First-principles data

[DFT (LDA)] PbRu3O8 (No. 65), -1.5% biaxial strain in the (001) plane: volume = 10.9 Å³ per atom
[DFT-PBEsol] AlBN2 (P3m1), at 4 GPa: lattice constant a = 2.835 Å, lattice constant c = 4.651 Å, density = 3.376 g/cm³, mean distance to the nearest neighbour = 1.634 Å, shortest distance from N to its first shell of neighbours = 1.513 Å, longest distance from N to its first shell of neighbours = 1.882 Å
[DFT-PBEsol] FeCoPdNi (No. 47), +3% uniaxial strain along [010], other dimensions held: density of states within about 0.2 eV of the Fermi level = 0.810 states/eV per atom, spin polarisation near the Fermi level = -62.71 %, largest spin moment on one atom = 2.941 μB, energy relative to the unstrained cell = 8.400 meV/atom, uniaxial stress, positive in tension = 8.306 GPa
[DFT-PBE] Hf2SSe3, sheet, +3% biaxial strain in its plane: energy relative to the unstrained cell = 18.02 meV/atom, mean in-plane stress, positive in tension = 2.237 N/m
[PET-MAD-S 1.6 (machine-learned potential)] ordered AlP0.75As0.25 (No. 25): shear modulus (Hill average) = 45.66 GPa, Young's modulus (Hill average) = 114.2 GPa, Poisson's ratio (Hill average) = 0.250, Vickers hardness (empirical estimate) = 6.895 GPa, longitudinal speed of sound in a polycrystal = 7.108 km/s, transverse speed of sound in a polycrystal = 4.102 km/s
[PET-MAD-S 1.6 (machine-learned potential)] LiAg2Al (No. 123), P4/mmm order with 67% unlike pairs: energy relative to the Fm-3m order = 20.78 meV/atom
[DFT-PBEsol] Cd3HgZnS5 (No. 8): formation energy = -0.58 eV per atom
[DFT-PBE] t-HfO2, +2% biaxial strain in the (001) plane: lattice constant a = 3.675 Å, lattice constant c = 5.204 Å, density = 9.948 g/cm³, mean distance to the nearest neighbour = 2.094 Å, shortest distance from O to its first shell of neighbours = 2.094 Å, longest distance from O to its first shell of neighbours = 2.094 Å [experiment: unstrained HfO2 (phase not stated): density = 10.108 g/cm³ (X-ray diffraction)]
[DFT-PBE] Ba2HfTaO6 (No. 123), -3.6% uniaxial strain along [001], other dimensions held: energy relative to the unstrained cell = 22.54 meV/atom, uniaxial stress, positive in tension = -14.56 GPa
[MACE-MPA-0 (machine-learned potential)] antifluorite Mg2Sn (No. 225): lowest optical phonon at the zone centre (negative if imaginary) = 190.2 cm⁻¹
[rSCAN] ordered Ta0.2Nb0.8P (No. 38): calculated band gap = 0.00 eV
[WC] ordered InAs0.5Sb0.5 (No. 115): formation energy = -0.12 eV per atom
[optB88-vdW] epsilon-Ti2N: density of states within about 0.2 eV of the Fermi level = 0.503 states/eV per atom
[DFT-PBE] HfZrN2 (P-6m2), +3% biaxial strain in the (0001) plane: volume = 12.5 Å³ per atom
[DFT-PBEsol] RuCoB2 (No. 11), on the lattice of FeCoB2: mean distance to the nearest neighbour = 1.943 Å, mean distance from the Ru site to its 7 nearest neighbours = 2.115 Å
[AM05] ordered Cd0.5Hg0.5S (No. 46): energy relative to the R3m order = 0.836 meV/atom